DFT results

As1 Pt1 Sr1 (I41md), substitutional potassium impurity at the strontium site, 1 in 10 / r²SCAN / electronic density of states near the Fermi level (within about 0.4 eV): 0.425 states/eV per atom
Ba3 Li1 O9 Ru2 (P-3m1), neutral oxygen monovacancy (next to 2 Ru), 30-atom cell / r²SCAN / electronic density of states near the Fermi level (within about 0.4 eV): 0.590 states/eV per atom
Ag1 Ca2 Sn4 Zn3 (P-4m2) / r2SCAN+rVV10 / electronic density of states near the Fermi level (within about 0.4 eV): 0.230 states/eV per atom
Zr3Nb3C2N4 (P4mm), neutral Nb-on-Zr antisite (site 1 of 3), 48-atom cell / r²SCAN / electronic density of states near the Fermi level (within about 0.4 eV): 0.365 states/eV per atom
Y2Rh3Sn5 (P21), Cd substituting for Sn (site 5 of 5), 1 in 20 / PBEsol / electronic density of states near the Fermi level (within about 0.4 eV): 0.455 states/eV per atom
Ca1 Ga2 Sn1 (P4/mmm) / AM05 / electronic density of states near the Fermi level (within about 0.4 eV): 0.473 states/eV per atom
BaSrNi2Pb6 (Amm2) / r²SCAN / electronic density of states near the Fermi level (within about 0.4 eV): 0.431 states/eV per atom
Hf6 Mn1 Zn5 (Immm) / PBEsol / electronic density of states near the Fermi level (within about 0.4 eV): 0.485 states/eV per atom
Pb1 Pd2 Sc2 (P4/mbm), substitutional aluminum impurity at the lead site, 1 in 6 / PBEsol / electronic density of states near the Fermi level (within about 0.4 eV): 0.557 states/eV per atom
Ga5 Mn6 (P63/mmc), neutral interstitial hydrogen atom, 44-atom cell / r²SCAN / electronic density of states near the Fermi level (within about 0.4 eV): 0.570 states/eV per atom / degree of spin polarisation around E_F: -42.74 % / total spin magnetic moment of the cell: 81.68 μB / largest atomic spin magnetic moment: 3.651 μB
Au1 Pd2 Zn1 (P4/mmm) / WC / electronic density of states near the Fermi level (within about 0.4 eV): 0.538 states/eV per atom
Ge3 Sn2 (C2), substitutional bismuth impurity at the tin site (next to 2 Ge and 2 Sn), 1 in 12 / r²SCAN / electronic density of states near the Fermi level (within about 0.4 eV): 0.142 states/eV per atom